Simulation summary

When EtOH adsorbed on fluorinated bixbyite In2O3(111), with 10.1 F per nm² (molecular adsorption, coverage 0.56 nm⁻²) is calculated with r2SCAN+rVV10 (remark: one of several forms of this termination; a bond of the surface opens), the shortest O(adsorbate)-In(surface) bond length is 2.17 Å, the closest H···F hydrogen-bonding contact, adsorbate O-H as donor is 1.58 Å, the largest Δr(O–H) upon adsorption is 0.037 Å and the largest Δr(C–O) upon adsorption is 0.020 Å.

When O<sub>3</sub> on InP(100)(2×2) terminated by P dimers carrying one H per dimer (molecular adsorption, coverage 0.72 nm⁻²) is calculated with r2SCAN+rVV10 (remark: at best metastable, as a reacted form is lower in r2SCAN+rVV10; a bond of the surface opens), the shortest O(adsorbate)-In(surface) bond length is 2.26 Å, the shortest O(adsorbate)-P(surface) bond length is 1.64 Å and the largest O-O bond length change, adsorbed minus free molecule is 0.314 Å.